{"compound": "ordered GaTe0.25Se0.75", "space_group": "P3m1", "system": "uniaxial strain ε = +2.4% along [11-20]", "method": "GW (G0W0 from PBEsol)", "remark": "doubtful: the step to a band edge, which was taken from another method's bands, may not hold here", "theoretical smallest direct gap [eV]": 0.926}
{"compound": "CdPb3SSe3", "space_group": "R3m", "system": "under biaxial strain of +2% in the (0001) plane", "method": "DFT (PBEsol)", "directional harmonic mean hole mass ⟨1/mh*⟩⁻¹ [m0]": 0.190, "strain energy [meV per atom]": 4.917, "average in-plane normal stress (+ tensile, − compressive) [GPa]": 1.527}
{"compound": "ZrTi2N3", "space_group": "P-3m1", "system": "+3% biaxial strain in the (10-10) plane", "method": "PET-OMat-S (machine-learned potential)", "mean atomic volume [Å3/atom]": 10.9}
{"compound": "Zr3Sr2BaO9", "space_group": "P4/mmm", "method": "DFT (PBE)", "theoretical energy gap [eV]": 3.33}